DFT results

AgGaTe2 (R3m), neutral Te-on-Ga antisite, 28-atom cell; DFT-PBEsol (remark: doubtful: the average over energy may be far from the value at the Fermi level itself, and can even change the other way); density of states within about 0.4 eV of the Fermi level 0.236 states/eV per atom
Pd$_{4}$Ag(001) (Immm), d$_{slab}$ = 13.8 Å; DFT-HSE06; work function 5.09 eV
Ag$_{4}$InBi (F$\bar{4}$3m), aluminum on the indium site, on 1 of 4 sublattice sites; DFT-r2SCAN; substitution energy 0.66 eV
InLa$_3$MnS$_7$ (P6$_3$, #173); DFT-r2SCAN (remark: not the ground state); bulk modulus 54 GPa